- monoclinic HfO2 (P21/c), W on Hf's site next to a vacancy of Hf, net spin 0 μB at charge -2 and 1 μB at charge -3: DFT-r2SCAN (remark: the host also self-traps holes; such values missed their lab check) free-to-bound emission linewidth at 0 K (hole capture in charge state -3) 0.51 eV
- diamond cubic Si, S-In pair (S_Si–In_Si), total spin moment of 0 μB in the +1 charge state and 1 μB in the 0 charge state: DD-r²SCAN (remark: such values missed their lab check) emission FWHM at 0 K for electron capture in charge state +1 0.07 eV, free-to-bound emission linewidth at 0 K (hole capture in charge state 0) 0.08 eV
- wurtzite GaN (P63mc), P on N's site next to a vacancy of N, net spin 1 μB at charge +2 and 0 μB at charge +1: DD-r²SCAN (remark: one charge is never the lowest (negative U); such values missed their lab check) emission FWHM at 0 K for electron capture in charge state +2 0.41 eV
- beta-Si₃N₄ (P6₃/m), Hf-Ge pair (Hf_Si–Ge_Si), total spin moment of 0 μB in the 0 charge state and 1 μB in the -1 charge state: DD-r²SCAN (remark: one charge is never the lowest (negative U); the pair isn't bound at some charges; such values missed their lab check) emission FWHM at 0 K for electron capture in charge state 0 0.50 eV, free-to-bound emission linewidth at 0 K (hole capture in charge state -1) 0.60 eV